Simulation summary

Crystal	Symmetry	System	Method	Remark	Result	experimental value
MgTe	R3m	-	PBEsol	-	calculated band gap 2.37 eV	MgTe (phase not stated): band gap 3.49 eV
AuSiSn<sub>2</sub>Sr	I4mm	-	rev-vdW-DF2	-	volume 25.5 Å³/atom	-
SrLaZnNbO6	P1	-	PBEsol	without LO-TO splitting	top optical phonon 756 cm-1	-
CdO<sub>4</sub>Sc<sub>2</sub>	R3m	at the lattice parameters of Sc<sub>2</sub>ZnO<sub>4</sub>	r2SCAN	-	mean distance to the nearest neighbour 2.021 Å; mean distance from the Cd site to its 4 nearest neighbours 2.112 Å	-
Li2HfCl6	R-3	-2% uniaxial strain along [11-20]	mBEEF	-	calculated smallest direct gap 4.840 eV	-
AsCa<sub>2</sub>Mg<sub>2</sub>P<sub>3</sub>Sr<sub>2</sub>	Cm	-	HSE06	-	mean distance from P to its 6 nearest neighbours 2.882 Å	-
IrRuSe<sub>6</sub>Sr	P312	-	HSE06	without LO-TO splitting	top optical phonon 233 cm-1	-
rock-salt sodium fluoride	-	-	LDA (VWN)	-	calculated band gap 6.15 eV	band gap 11.6 eV (NaCl structure)
CMgNiRh<sub>2</sub>	P4/mmm	-1.6% (110) biaxial strain	HSE06	-	density of states within about 0.2 eV of the Fermi level 0.077 states/eV per atom; energy relative to the unstrained cell 7.614 meV/atom; mean in-plane stress, positive in tension -6.399 GPa	-
AuBaInPt	R3m	-	HSE06	-	calculated band gap 0.00 eV	-
AlInTe<sub>2</sub>	I222	-	HISS	doubtful: the cell and its end members may not have kept one structure	energy of mixing from InTe and AlTe in the I4/mcm structure 9.640 meV/atom	-
Ba<sub>2</sub>BiCd<sub>6</sub>Sb	Amm2	at the lattice parameters of Ba<sub>2</sub>In<sub>6</sub>BiSb	HISS	-	calculated band gap 0.00 eV	-
AlGaNi<sub>2</sub>	P6<sub>3</sub>/mmc	-	WC	-	energy of formation -0.50 eV/atom	-
Hg<sub>2</sub>LaMg<sub>2</sub>	Fmmm	-	optB86b-vdW	-	calculated band gap 0.00 eV	-
Ca<sub>2</sub>NF (calcium nitride fluoride)	Fd-3m	-	HSE06	-	energy of formation -2.06 eV/atom	-
rutile GeO2	P42/mnm	+4.5% shear strain between [001] and [100]	DD-r²SCANH	-	calculated smallest direct gap 4.680 eV	unstrained GeO2 (rutile, P42/mnm): band gap 4.68 eV